Simulation summary

HSE06 with spin–orbit coupling predicts that the AlAs–AlAs$_{0.625}$Sb$_{0.375}$ heterointerface, pseudomorphic on AlAs$_{0.9375}$Sb$_{0.0625}$(001) has a barrier height for electrons going from AlAs to AlAs$_{0.625}$Sb$_{0.375}$ of 0.0324 eV, a barrier height for holes going from AlAs to AlAs$_{0.625}$Sb$_{0.375}$ of -0.661 eV, a calculated band gap of AlAs of 1.95 eV and a calculated band gap of AlAs$_{0.625}$Sb$_{0.375}$ of 1.32 eV.
HSE06 with spin–orbit coupling gives In0.25Al0.6875Ga0.0625As0.75P0.25/In0.0625Al0.625Ga0.3125As on In0.5625Al0.4375P(001) a barrier height for electrons going from In$_{0.25}$Al$_{0.6875}$Ga$_{0.0625}$As$_{0.75}$P$_{0.25}$ to In$_{0.0625}$Al$_{0.625}$Ga$_{0.3125}$As of 0.0902 eV, a barrier height for holes going from In$_{0.25}$Al$_{0.6875}$Ga$_{0.0625}$As$_{0.75}$P$_{0.25}$ to In$_{0.0625}$Al$_{0.625}$Ga$_{0.3125}$As of -0.120 eV, a calculated band gap of In$_{0.25}$Al$_{0.6875}$Ga$_{0.0625}$As$_{0.75}$P$_{0.25}$ of 1.95 eV and a calculated band gap of In$_{0.0625}$Al$_{0.625}$Ga$_{0.3125}$As of 1.92 eV.
HSE06 with spin–orbit coupling gives Al0.8125Ga0.1875P/Al0.1875Ga0.8125As on GaAs(001) a barrier height for electrons going from Al$_{0.8125}$Ga$_{0.1875}$P to Al$_{0.1875}$Ga$_{0.8125}$As of 0.368 eV, a barrier height for holes going from Al$_{0.8125}$Ga$_{0.1875}$P to Al$_{0.1875}$Ga$_{0.8125}$As of -0.688 eV, a calculated band gap of Al$_{0.8125}$Ga$_{0.1875}$P of 1.85 eV and a calculated band gap of Al$_{0.1875}$Ga$_{0.8125}$As of 1.53 eV.
HSE06 with spin–orbit coupling predicts that the In$_{0.1875}$Al$_{0.8125}$As–Al$_{0.6875}$Ga$_{0.3125}$As$_{0.625}$Sb$_{0.375}$ heterointerface, pseudomorphic on Al$_{0.6875}$Ga$_{0.3125}$As$_{0.625}$Sb$_{0.375}$(001) has a barrier height for electrons going from In$_{0.1875}$Al$_{0.8125}$As to Al$_{0.6875}$Ga$_{0.3125}$As$_{0.625}$Sb$_{0.375}$ of 0.210 eV, a barrier height for holes going from In$_{0.1875}$Al$_{0.8125}$As to Al$_{0.6875}$Ga$_{0.3125}$As$_{0.625}$Sb$_{0.375}$ of -0.453 eV, a calculated band gap of In$_{0.1875}$Al$_{0.8125}$As of 1.82 eV and a calculated band gap of Al$_{0.6875}$Ga$_{0.3125}$As$_{0.625}$Sb$_{0.375}$ of 1.58 eV.
HSE06 with spin–orbit coupling predicts that Ge/Al0.75Ga0.25As0.375P0.5Sb0.125 on GaAs(110) (remark: this method failed a lab check: barrier for electrons) has a barrier height for electrons going from Ge to Al$_{0.75}$Ga$_{0.25}$As$_{0.375}$P$_{0.5}$Sb$_{0.125}$ of 0.0339 eV.
HSE06 with spin–orbit coupling predicts that the Zn$_{0.3125}$Cd$_{0.6875}$Se–Cd$_{0.4375}$Mg$_{0.5625}$Se heterointerface, pseudomorphic on InP(001) has a barrier height for electrons going from Zn$_{0.3125}$Cd$_{0.6875}$Se to Cd$_{0.4375}$Mg$_{0.5625}$Se of 0.447 eV, a barrier height for holes going from Zn$_{0.3125}$Cd$_{0.6875}$Se to Cd$_{0.4375}$Mg$_{0.5625}$Se of 0.447 eV, a calculated band gap of Zn$_{0.3125}$Cd$_{0.6875}$Se of 1.56 eV and a calculated band gap of Cd$_{0.4375}$Mg$_{0.5625}$Se of 2.45 eV.
HSE06 with spin–orbit coupling predicts that In0.3125Al0.125Ga0.5625As/In0.4375Al0.5Ga0.0625As on In0.375Al0.625As(001) has a barrier height for electrons going from In$_{0.3125}$Al$_{0.125}$Ga$_{0.5625}$As to In$_{0.4375}$Al$_{0.5}$Ga$_{0.0625}$As of 0.299 eV, a barrier height for holes going from In$_{0.3125}$Al$_{0.125}$Ga$_{0.5625}$As to In$_{0.4375}$Al$_{0.5}$Ga$_{0.0625}$As of 0.225 eV, a calculated band gap of In$_{0.3125}$Al$_{0.125}$Ga$_{0.5625}$As of 0.946 eV and a calculated band gap of In$_{0.4375}$Al$_{0.5}$Ga$_{0.0625}$As of 1.47 eV.
HSE06 with spin–orbit coupling predicts that the ZnO–Mg$_{0.125}$Zn$_{0.875}$O heterointerface, pseudomorphic on GaN(10$\bar{1}$0) has a barrier height for electrons going from ZnO to Mg$_{0.125}$Zn$_{0.875}$O of 0.166 eV, a calculated band gap of ZnO of 2.47 eV and a calculated band gap of Mg$_{0.125}$Zn$_{0.875}$O of 2.74 eV.
HSE06 with spin–orbit coupling gives the GaAs–Al$_{0.5}$Ga$_{0.5}$As$_{0.3125}$P$_{0.6875}$ heterointerface, pseudomorphic on GaAs(001) a barrier height for electrons going from GaAs to Al$_{0.5}$Ga$_{0.5}$As$_{0.3125}$P$_{0.6875}$ of 0.0367 eV, a barrier height for holes going from GaAs to Al$_{0.5}$Ga$_{0.5}$As$_{0.3125}$P$_{0.6875}$ of 0.484 eV, a calculated band gap of GaAs of 1.30 eV and a calculated band gap of Al$_{0.5}$Ga$_{0.5}$As$_{0.3125}$P$_{0.6875}$ of 1.83 eV.
a dielectric-dependent hybrid with spin–orbit coupling predicts that β-Al1.25Ga0.75O3/β-Al0.5In0.5GaO3 on β-Ga2O3(010) has a barrier height for electrons going from β-Al$_{1.25}$Ga$_{0.75}$O$_3$ to β-Al$_{0.5}$In$_{0.5}$GaO$_3$ of -1.38 eV, a calculated band gap of β-Al$_{1.25}$Ga$_{0.75}$O$_3$ of 6.37 eV and a calculated band gap of β-Al$_{0.5}$In$_{0.5}$GaO$_3$ of 4.69 eV.
HSE06 with spin–orbit coupling predicts that Cd0.25Mg0.75S/ZnSe0.875Te0.125 on GaAs(110) has a barrier height for electrons going from Cd$_{0.25}$Mg$_{0.75}$S to ZnSe$_{0.875}$Te$_{0.125}$ of -0.111 eV, a barrier height for holes going from Cd$_{0.25}$Mg$_{0.75}$S to ZnSe$_{0.875}$Te$_{0.125}$ of -1.52 eV, a calculated band gap of Cd$_{0.25}$Mg$_{0.75}$S of 3.71 eV and a calculated band gap of ZnSe$_{0.875}$Te$_{0.125}$ of 2.08 eV.
HSE06 with spin–orbit coupling predicts that the In$_{0.0625}$Al$_{0.0625}$Ga$_{0.875}$Sb–GaAs$_{0.0625}$Sb$_{0.9375}$ heterointerface, pseudomorphic on InAs(001) has a barrier height for electrons going from In$_{0.0625}$Al$_{0.0625}$Ga$_{0.875}$Sb to GaAs$_{0.0625}$Sb$_{0.9375}$ of -0.0906 eV, a barrier height for holes going from In$_{0.0625}$Al$_{0.0625}$Ga$_{0.875}$Sb to GaAs$_{0.0625}$Sb$_{0.9375}$ of 0.0369 eV, a calculated band gap of In$_{0.0625}$Al$_{0.0625}$Ga$_{0.875}$Sb of 0.601 eV and a calculated band gap of GaAs$_{0.0625}$Sb$_{0.9375}$ of 0.548 eV.
HSE06 with spin–orbit coupling predicts that In0.25Al0.6875Ga0.0625As/ZnSe0.75Te0.25 on ZnSe0.75Te0.25(110) (remark: this method failed a lab check: barrier for electrons) has a barrier height for electrons going from In$_{0.25}$Al$_{0.6875}$Ga$_{0.0625}$As to ZnSe$_{0.75}$Te$_{0.25}$ of -0.260 eV.
HSE06 with spin–orbit coupling gives the InP–In$_{0.9375}$Ga$_{0.0625}$As$_{0.125}$P$_{0.875}$ heterointerface, pseudomorphic on InP(001) a barrier height for electrons going from InP to In$_{0.9375}$Ga$_{0.0625}$As$_{0.125}$P$_{0.875}$ of -0.0539 eV, a barrier height for holes going from InP to In$_{0.9375}$Ga$_{0.0625}$As$_{0.125}$P$_{0.875}$ of -0.0845 eV, a calculated band gap of InP of 1.38 eV and a calculated band gap of In$_{0.9375}$Ga$_{0.0625}$As$_{0.125}$P$_{0.875}$ of 1.25 eV.
HSE06 with spin–orbit coupling gives the In$_{0.5}$Al$_{0.0625}$Ga$_{0.4375}$As$_{0.625}$P$_{0.375}$–ZnSe heterointerface, pseudomorphic on Ge(110) (remark: this method failed a lab check: barrier for electrons) a barrier height for electrons going from In$_{0.5}$Al$_{0.0625}$Ga$_{0.4375}$As$_{0.625}$P$_{0.375}$ to ZnSe of 0.130 eV.
HSE06 with spin–orbit coupling predicts that the InAs–In$_{0.25}$Al$_{0.1875}$Ga$_{0.5625}$As heterointerface, pseudomorphic on In$_{0.625}$Al$_{0.375}$As(001) has a barrier height for electrons going from InAs to In$_{0.25}$Al$_{0.1875}$Ga$_{0.5625}$As of 0.414 eV, a barrier height for holes going from InAs to In$_{0.25}$Al$_{0.1875}$Ga$_{0.5625}$As of 0.0829 eV, a calculated band gap of InAs of 0.319 eV and a calculated band gap of In$_{0.25}$Al$_{0.1875}$Ga$_{0.5625}$As of 0.816 eV.